| compound | system | functional | remark | BE(As 3d5/2) relative to E_vac of the surface prior to adsorption (single-line experimental calibration) [eV] |
|---|---|---|---|---|
| clean GaAs(110) surface | surface As atom (bonded to 3 Ga, and to Ta of the adsorbate; 0.1 Å below the adsorbate-free surface's top heavy atom) beside intact adsorbed Ta(NMe2)5, at a coverage of 0.74/nm² | PBEsol ΔSCF on r2SCAN+rVV10 geometries | its lab check passed, but had no case like this; its calibration, in a metal, may not carry over | 45.48 |